At the r2SCAN with semicore states level, an O atom (bonded to 4 In at 2.11 to 2.30 Å) (the lower in coupling of 2 such) in In-Ga-Zn oxide (amorphous, 10:1:1 metal atomic ratio) (defect-free, quenched sample 3) (remark: such values missed their lab check; a learned potential made the glass) shows a quadrupole coupling C_Q of ¹⁷O of 1.22 MHz.

According to HSE06 on r2SCAN geometries, an O atom (bonded to 2 In and 1 Ga at 1.82 to 2.23 Å) in In-Ga-Zn oxide (amorphous, 2:1:1 metal atomic ratio) (defect-free, quenched sample 1) (remark: such values missed their lab check; a learned potential made the glass) has a quadrupole coupling C_Q of ¹⁷O of 4.66 MHz.

At the r²SCAN level, an O atom (bonded to 2 In and 1 Ga; 1.64 Å from the defect) at interstitial H (charge -1; as a hydroxyl; nearest metals Ga at 2.5 Å, In at 2.6 Å, In at 2.9 Å, Ga at 2.9 Å and In at 3.0 Å) in low-density a-InGaZnO4 model with ρ = 5.24 g·cm⁻³ (remark: such values missed their lab check; a learned potential made the glass; metals trap two of the electrons, and in HSE06 such forms are almost never as stable as charge +1; includes a lasting rearrangement of the glass; the sign means little, as η is near 1) shows a quadrupole coupling C_Q of ¹⁷O of 2.77 MHz and a field-gradient asymmetry η of 0.93.

At the r2SCAN with semicore states level, an O atom (bonded to 4 In at 2.11 to 2.29 Å) in In-Ga-Zn oxide (amorphous, 4:2:3 metal atomic ratio) (defect-free, quenched sample 5) (remark: such values missed their lab check; a learned potential made the glass) shows a quadrupole coupling C_Q of ¹⁷O of -2.16 MHz.

According to LAK on r2SCAN geometries, an O atom (bonded to 3 In and 1 Zn; 2.98 Å from the defect) at an O vacancy holding one H (charge +1; as H on metal; the missing O was bonded to 1 In and 3 Zn; nearest metals Zn at 1.9 Å, Zn at 2.0 Å, In at 2.4 Å, Zn at 2.8 Å and Zn at 3.1 Å) in a-In-Zn-O (cation ratio In:Zn = 1:5) (remark: such values missed their lab check; a learned potential made the glass) has a quadrupole coupling C_Q of ¹⁷O of 2.92 MHz.

At the r²SCAN level, an O atom (bonded to 2 In, 1 Ga and 1 Zn at 1.91 to 2.49 Å) in In-Ga-Zn oxide (amorphous, 1:2:1 metal atomic ratio) (defect-free, quenched sample 4) (remark: such values missed their lab check; a learned potential made the glass; the sign means little, as η is near 1) shows a quadrupole coupling C_Q of ¹⁷O of -3.08 MHz and a field-gradient asymmetry η of 0.98.

According to LAK on r2SCAN geometries, an O atom (bonded to 2 In and 1 Zn; 3.71 Å from the defect) at interstitial H (charge -1; as H on metal; nearest metals Ga at 1.6 Å, Zn at 2.1 Å, Ga at 2.6 Å, Zn at 2.7 Å and Ga at 3.1 Å) in In-Ga-Zn oxide (amorphous, 1:1:2 metal atomic ratio) (remark: such values missed their lab check; a learned potential made the glass; usually not the lowest form at this charge) has a quadrupole coupling C_Q of ¹⁷O of 4.61 MHz.

At the r2SCAN with semicore states level, an O atom (bonded to 4 In at 2.13 to 2.35 Å) in In-Ga-Zn oxide (amorphous, 3:1:1 metal atomic ratio) (defect-free, quenched sample 3) (remark: such values missed their lab check; a learned potential made the glass) shows a quadrupole coupling C_Q of ¹⁷O of 1.11 MHz.

At the HSE06 on r2SCAN geometries level, an O atom (bonded to 2 In, 1 Ga and 1 Zn; 2.96 Å from the defect) at an O vacancy holding two H (charge +2; as one H on metal and a hydroxyl; the missing O was bonded to 4 In; nearest metals In at 2.0 Å, In at 2.2 Å, In at 2.3 Å, In at 2.5 Å and Ga at 3.5 Å) in In-Ga-Zn oxide (amorphous, 3:1:2 metal atomic ratio) (remark: such values missed their lab check; a learned potential made the glass; includes a lasting rearrangement of the glass) shows a quadrupole coupling C_Q of ¹⁷O of 2.96 MHz.

According to LAK on r2SCAN geometries, an O atom (bonded to 3 In; 1.58 Å from the defect) at interstitial H (charge +1; as a hydroxyl; nearest metals Ga at 2.4 Å, In at 2.6 Å, In at 2.9 Å, In at 2.9 Å and In at 3.1 Å) in In-Ga-Zn oxide (amorphous, 3:2:1 metal atomic ratio) (remark: such values missed their lab check; a learned potential made the glass; includes a lasting rearrangement of the glass) has a quadrupole coupling C_Q of ¹⁷O of 2.51 MHz.

According to LAK on r2SCAN geometries, an O atom (bonded to 4 In; 3.23 Å from the defect) at an O vacancy holding one H (charge -1; as H on metal; the missing O was bonded to 2 In and 1 Ga; nearest metals In at 1.8 Å, In at 2.2 Å, Ga at 2.9 Å, Ga at 3.2 Å and Ga at 3.2 Å) in a-In-Ga-O (cation ratio In:Ga = 2:1) (remark: such values missed their lab check; a learned potential made the glass; it may ionize in a larger cell; metals trap two of the electrons, and in HSE06 such forms are almost never as stable as charge +1) has a quadrupole coupling C_Q of ¹⁷O of 1.83 MHz.